DFT results

- monoclinic hafnium dioxide, fluorine–silicon defect pair (F_O–Si_Hf), charge 0, spin 1/2, on the O site with 3 Hf at a mean 2.08 Å, about C1 symmetry, nucleus: O with 1 Si at 1.68 Å and 2 Hf at 2.10 to 2.18 Å, 1.68 Å from the atom with the most spin: r2SCAN on HSE06 geometries (remark: in a test radical the isotropic part was over 25% off the all-electron value) a_iso(¹⁷O) -47.7 MHz, anisotropic part b of the ¹⁷O hyperfine interaction (A∥ = a_iso + 2b) -7.74 MHz
- alpha-aluminium oxide, mercury on the aluminum site (Hg_Al), charge 0, spin 1/2, about C1 symmetry, nucleus: O with 3 Al at 1.83 to 1.98 Å and 1 Hg at 2.05 Å, 4.13 Å from the atom with the most spin: hybrid DFT (HSE06) a_iso(¹⁷O) -38.8 MHz, anisotropic part b of the ¹⁷O hyperfine interaction (A∥ = a_iso + 2b) -36.9 MHz, C_Q(¹⁷O) -5.38 MHz, electric field gradient asymmetry parameter 0.51, Voronoi spin population of the atom 0.206 electrons, site-projected net spin of s character (PAW sphere) 0.006 electrons
- cubic Y2O3 (Ia-3), Al on Y's site next to Si on Y's site, charge 0, spin 1/2, on the Y site with 6 O at a mean 2.28 Å and the Y site with 6 O at a mean 2.28 Å, about C1 symmetry, nucleus: O with 4 Y at 2.22 to 2.30 Å, 4.18 Å from the atom with the most spin: DD-PBE0 on HSE06 geometries (remark: this charge is never the stable one) a_iso(¹⁷O) -14.9 MHz, anisotropic part b of the ¹⁷O hyperfine interaction (A∥ = a_iso + 2b) -2.71 MHz, Voronoi spin population of the atom 0.060 electrons
- rock-salt magnesium monoxide, gallium–vacancy defect pair (Ga_Mg–V_O), charge 0, spin 1/2, about C4v symmetry, nucleus: O with 5 Mg at 2.09 to 2.10 Å and 1 Ga at 2.34 Å, 2.34 Å from the atom with the most spin: hybrid DFT (HSE06) a_iso(¹⁷O) -62.6 MHz, anisotropic part b of the ¹⁷O hyperfine interaction (A∥ = a_iso + 2b) -6.47 MHz, C_Q(¹⁷O) -0.96 MHz, electric field gradient asymmetry parameter 0.00, Voronoi spin population of the atom 0.047 electrons, site-projected net spin of s character (PAW sphere) 0.007 electrons
- rutile germanium oxide (No. 136), gallium–gallium defect pair (Ga_Ge–Ga_Ge), charge 0, spin 1, about Cs symmetry, nucleus: O with 1 Ge at 1.93 Å and 2 Ga at 2.04 to 2.06 Å, with the most spin: r2SCAN on HSE06 geometries (remark: in a test radical the isotropic part was over 25% off the all-electron value) a_iso(¹⁷O) -44.1 MHz, anisotropic part b of the ¹⁷O hyperfine interaction (A∥ = a_iso + 2b) -54.7 MHz
- hexagonal lanthanum(III) oxide, germanium–germanium defect pair (Ge_La–Ge_La), charge -1, spin 1/2, about C1 symmetry, nucleus: O with 4 La at 2.30 to 2.56 Å, part of the defect, 3.38 Å from the atom with the most spin: hybrid DFT (HSE06) (remark: this charge is never the stable one) a_iso(¹⁷O) -0.31 MHz, anisotropic part b of the ¹⁷O hyperfine interaction (A∥ = a_iso + 2b) -0.22 MHz, C_Q(¹⁷O) -1.09 MHz, electric field gradient asymmetry parameter 0.06, Voronoi spin population of the atom 0.000 electrons
- baddeleyite (zirconium oxide), chromium on the zirconium site (Cr_Zr), charge -1, spin 3/2, about C1 symmetry, nucleus: O with 1 Cr at 2.05 Å and 2 Zr at 2.06 to 2.14 Å, 2.05 Å from the atom with the most spin: DD-PBE0 on HSE06 geometries a_iso(¹⁷O) 3.40 MHz, anisotropic part b of the ¹⁷O hyperfine interaction (A∥ = a_iso + 2b) 1.24 MHz, C_Q(¹⁷O) -2.66 MHz, Voronoi spin population of the atom 0.011 electrons
- hafnon (hafnium(IV) silicate), aluminum–nitrogen defect pair (Al_Si–N_O), charge +1, spin 1/2, about C1 symmetry, nucleus: O with 1 Si at 1.63 Å and 2 Hf at 2.16 to 2.29 Å, 2.65 Å from the atom with the most spin: hybrid DFT (HSE06) (remark: this charge is never the stable one) a_iso(¹⁷O) -4.12 MHz, anisotropic part b of the ¹⁷O hyperfine interaction (A∥ = a_iso + 2b) -2.55 MHz, C_Q(¹⁷O) 3.24 MHz, electric field gradient asymmetry parameter 0.81, Voronoi spin population of the atom 0.014 electrons, site-projected net spin of s character (PAW sphere) 0.001 electrons
- bixbyite indium sesquioxide (No. 206), carbon–titanium defect pair (C_O–Ti_In), charge +2, spin 1/2, on the In site with 6 O at a mean 2.19 Å, about C1 symmetry, nucleus: O with 4 In at 2.11 to 2.25 Å, 3.45 Å from the atom with the most spin: r2SCAN on HSE06 geometries (remark: in a test radical the isotropic part was over 25% off the all-electron value) a_iso(¹⁷O) -10.6 MHz, anisotropic part b of the ¹⁷O hyperfine interaction (A∥ = a_iso + 2b) -4.03 MHz
- tetragonal strontium titanium oxide, palladium on the titanium site (Pd_Ti), charge -1, spin 1/2, about C1 symmetry, nucleus: O with 1 Ti at 1.82 Å, 1 Pd at 2.13 Å and 3 Sr at 2.56 to 2.76 Å, 2.13 Å from the atom with the most spin, mean of 2 alike: r2SCAN on HSE06 geometries (remark: some of the distortion may be the host's own; in a test radical the isotropic part was over 25% off the all-electron value) a_iso(¹⁷O) -104 MHz, anisotropic part b of the ¹⁷O hyperfine interaction (A∥ = a_iso + 2b) -18.3 MHz
- ordered Hf0.5Zr0.5O2 (No. 7), aluminum–tungsten defect pair (Al_Hf–W_Hf), polar orthorhombic phase, Hf and Zr in alternate (001) planes, charge 0, spin 1/2, about C1 symmetry, nucleus: O with 1 W at 2.04 Å, 2 Zr at 2.15 to 2.34 Å and 1 Hf at 2.31 Å, 2.04 Å from the atom with the most spin: DD-PBE0 on HSE06 geometries a_iso(¹⁷O) 0.31 MHz, anisotropic part b of the ¹⁷O hyperfine interaction (A∥ = a_iso + 2b) -5.17 MHz, C_Q(¹⁷O) -2.11 MHz, Voronoi spin population of the atom 0.042 electrons
- α-quartz SiO2 (P3221), B on Si's site next to interstitial Li, charge -1, spin 1/2, about C1 symmetry, nucleus: O with 2 Si at 1.60 to 1.70 Å, 1.7 Å from the atom with the most spin: r2SCAN on HSE06 geometries (remark: this charge is never the stable one; in a test radical the isotropic part was over 25% off the all-electron value) a_iso(¹⁷O) -133 MHz, anisotropic part b of the ¹⁷O hyperfine interaction (A∥ = a_iso + 2b) -21.0 MHz
- β-Ga2O3 (C2/m), Fe on Ga's site next to Zn on Ga's site, charge +2, spin 3, on the Ga site with 4 O at a mean 1.84 Å and the Ga site with 6 O at a mean 2.00 Å, about C1 symmetry, nucleus: O with 3 Ga at 1.87 to 2.04 Å, 5.77 Å from the atom with the most spin: PBEsol on HSE06 geometries (remark: the ground state is unsure; not a gapped ground state in this method) a_iso(¹⁷O) -7.30 MHz, anisotropic part b of the ¹⁷O hyperfine interaction (A∥ = a_iso + 2b) -8.10 MHz, Voronoi spin population of the atom 0.305 electrons
- anatase TiO2 (I41/amd), Mg on Ti's site next to N on O's site, charge 0, spin 1/2, about Cs symmetry, nucleus: O with 3 Ti at 1.91 to 1.99 Å, 2.69 Å from the atom with the most spin, mean of 2 alike: DD-PBE0 on HSE06 geometries a_iso(¹⁷O) -4.61 MHz, anisotropic part b of the ¹⁷O hyperfine interaction (A∥ = a_iso + 2b) -2.86 MHz, C_Q(¹⁷O) -0.95 MHz, Voronoi spin population of the atom 0.017 electrons